crystal  system  method  initial-state Bader charge of Ru (no core hole) [e]  net Bader charge of the core-ionized ruthenium atom, core-hole charge included [e]
pristine Ru(0001)  surface Ru atom (bonded to 9 Ru, and to 2 C of the adsorbate; 0.1 Å above the adsorbate-free surface's top heavy atom) beside intact adsorbed acetylacetone (enol), adsorption density 0.99 nm⁻²  r2SCAN on r2SCAN+rVV10 geometries  0.07  -0.21